{"formula": "hafnium zirconium oxide (HfZrO4)", "sg": "Cmmm", "case": "carbon substituting for oxygen (C_{O}), Wyckoff 4g, CN = 1 (Hf) + 2 (Zr), ⟨d⟩ = 2.10 Å", "xc": "r2SCAN with HSE06 band edges", "ZPL (e⁻ capture at q = 0) [eV]": 2.67, "Franck–Condon shift for electron capture at charge 0 [eV]": 0.91, "average vibrational quantum for electron capture by a centre of charge 0 [meV]": 58, "S (Huang–Rhys, lower bound) for e⁻ capture at q = 0": 15.6, "classical electron capture barrier ΔEb (initial charge 0) [eV]": 0.86, "FWHM at 300 K of the luminescence from electron capture by a centre of charge 0 [eV]": 0.60}
{"formula": "aqueous [Co(NO2)(H2O)4]⁺", "case": "octahedral, quartet, ligand bound by 2 O; ligand, in any protonation state: nitrite", "xc": "ωB97M-V/SMD//B3LYP-D4 with 12 explicit outer waters", "sum of IAO charges on the outer-shell water molecules [e]": 0.43}
{"formula": "reaction AlH(N(CH3)2)* → Al(N(CH3)2)* + H* on Al-terminated γ-TiAl(110)", "xc": "r2SCAN+rVV10//rev-vdW-DF2", "remark": "this method puts whole depositions too far uphill; the slab's lower magnetic state isn't used", "energy change of the surface reaction, each species adsorbed on its own [eV]": -0.08}
{"formula": "(111) face of Si with one Si–H bond per top-layer atom", "case": "ordered monolayer of the alkene C12H7F17 (Si-H* + R-CH=CH2 → Si-CH2CH2R*, R = 1H,1H,2H,2H-perfluorodecyl), packing density 2.23 molecules/nm², 2 per supercell", "xc": "rev-vdW-DF2", "gauche defect count of the molecular tails [per cell]": 0, "number of adsorbate–surface bonds averaged over the molecules [per molecule]": 1, "mean bond length between adsorbate C and surface Si [Å]": 1.92}
{"formula": "amorphous Al2O3 with 7.2 OH per 100 Å² of surface", "case": "reaction [C4H9O3P]H* + MoCl5 → [C4H9O3P]MoCl4* + HCl at a full inhibitor layer of butylphosphonic acid (bound by BuPO3H2 + OH* → PC4H10O3* + H2O; 5.4 per nm²), 1.11 nm² slab cell, gas phase at 10 Pa", "xc": "transition-state theory on rev-vdW-DF2//r2SCAN+rVV10", "remark": "not checked against measurements; from a constrained structure, not a true saddle; one patch of a glass that a learned potential made; the reference layer relaxed to a lower form; the slab has a lower form; the true top may be higher; with estimated vibrations", "kB T² d ln k/dT for the reaction from the adsorbed state at 400 °C [eV]": 1.64, "lg(k/s⁻¹) for the reaction starting from the adsorbed state, 400 °C": -2.0, "log10 of the reactive sticking coefficient at 400 °C": -16.1}
{"formula": "Rh(211) with an adlayer of P atoms", "case": "surface cell area 1.07 nm²", "xc": "RPBE//rev-vdW-DF2", "adlayer formation energy per adsorbate at 13.1/nm², with gaseous PH3 and H2 as reference states [eV]": -1.08}
{"formula": "polycrystalline fcc Au interconnect line with no liner", "case": "2:1 depth:width trench, 295 K, diffuse surface scattering, grain length = wire width", "xc": "r2SCAN + a Boltzmann-Landauer line model", "remark": "not checked against measurements; some of the line model's inputs missed their lab checks; the functionals differ widely on the bulk resistivity; the grain boundaries' resistance may not be converged; the grain boundaries' resistance may depend on the cell", "line resistance per unit length at 8 nm trench width [Ω/μm]": 1050, "line resistance per unit length at 10 nm trench width [Ω/μm]": 568, "line resistance per unit length at 15 nm trench width [Ω/μm]": 189, "line resistance per unit length at 20 nm trench width [Ω/μm]": 88.2, "line resistance per unit length at 50 nm trench width [Ω/μm]": 8.89}
{"formula": "zirconium nitride (ZrN)", "sg": "Fm-3m", "case": "carbon interstitial (C_{i}), most stable site, C takes a site of N and pushes that atom out, C next to 1 N, host N displaced off the lattice sites, C taken from CH4 with release of H2", "xc": "r2SCAN meta-GGA", "remark": "not checked against measurements", "E_sol (no ZPE) [eV]": 5.34, "solution energy E_sol including zero-point energy [eV]": 4.78}
{"formula": "baddeleyite (ZrO2)", "case": "tellurium substituting for oxygen (Te_{O}), O sublattice position coordinated by 3 Zr atoms, mean separation 2.09 Å, total spin magnetization 0 μB (charge state +2), 1 μB (charge state +1), metastable state of the +1 defect", "xc": "r2SCAN meta-GGA", "remark": "it has rearranged away from the named sites; one charge is never the lowest (negative U); such values missed their lab check", "Franck–Condon energy EFC in final charge state +2, from the ground-state geometry of initial charge state +1 [eV]": 1.44, "HR factor, q = +2, starting at the q = +1 geometry": 47, "effective harmonic phonon energy of the q = +2 potential energy curve in the +2/+1 configuration coordinate diagram [meV]": 27, "Franck–Condon energy EFC in final charge state +1, from the ground-state geometry of initial charge state +2 [eV]": 1.38, "HR factor, q = +1, starting at the q = +2 geometry": 53, "effective harmonic phonon energy of the q = +1 potential energy curve in the +2/+1 configuration coordinate diagram [meV]": 22}
{"formula": "gaseous GaCl2(StBu)", "case": "name: (tert-butanethiolato)dichlorogallium", "xc": "ωB97X-D3(BJ)", "r(Ga-Cl) (center to ligand) [Å]": 2.125, "Ga-S internuclear distance [Å]": 2.154, "angle between two Ga–Cl bonds [°]": 115, "minimum bond angle θ(Cl–Ga–S) [°]": 117, "widest Cl–Ga–S angle [°]": 128}
{"formula": "CHCCHCHCHCHO* dissociation to CHCCHCCHCHO* + H* at the (0001) surface of ruthenium", "xc": "harmonic transition-state theory on rev-vdW-DF2", "remark": "this method missed its lab check on barriers", "lg(k_fwd/s⁻¹) at 200 °C": 10.4, "lg(k_fwd/s⁻¹) at 300 °C": 10.9, "lg(k_fwd/s⁻¹) at 400 °C": 11.3, "log10 of the reverse rate coefficient in s⁻¹ per surface site at 300 °C, for unit coverages of the reacting species": 6.9}
{"formula": "amorphous Si3N4 surface with 4.3 NH2 nm⁻² and 4.3 NH nm⁻²", "case": "reaction N-H* + Mo(NtBu)2(NMe2)2 → N-Mo(NtBu)2(NMe2)* + HNMe2 (Mo(NtBu)2(NMe2)2 = bis(tert-butylimido)bis(dimethylamido)molybdenum) at a full inhibitor layer of acetylacetone (enol) (bound by Hacac + NH2* → C5H7O2* + NH3; 3.4 per nm²), 1.16 nm² supercell", "xc": "ωB97M-V//r2SCAN+rVV10", "remark": "not checked against measurements; from a constrained structure, not a true saddle; its edge-sharing tetrahedra may be unusually reactive; one patch of a glass that a learned potential made; the slab has a lower form", "transition-state level, with the zero of energy at the separated reactants [eV]": 6.26, "ΔETS, inhibited minus uninhibited surface, each at its best site [eV]": 6.69}